## clean MgO(100), surface Mg atom (bonded to 5 O, and to N of the adsorbate; 0.1 Å above the adsorbate-free surface's top heavy atom; Mg-O 2.03 to 2.31 Å, Mg-adsorbate N 2.45 Å) beside intact adsorbed W(NtBu)2(NMe2)2, coverage 0.57 per nm²
r2SCAN on r2SCAN+rVV10 geometries results
Mg Bader charge (ground state): 1.68 e
Bader charge of Mg with the core hole (hole charge included): 2.25 e

## bare monoclinic ZrO2(-111), Mg atom (bonded to 3 C, and to 3 O of the surface) of intact adsorbed MgCp2, coverage 0.75 per nm²
r2SCAN on r2SCAN+rVV10 geometries results
remark: partly dissociated, with a bond stretched by over 18%
Mg Bader charge (ground state): 1.65 e
Bader charge of Mg with the core hole (hole charge included): 2.11 e
increase in the adsorbate's Bader electron population with the core hole (an overestimate of the charge transfer): 0.25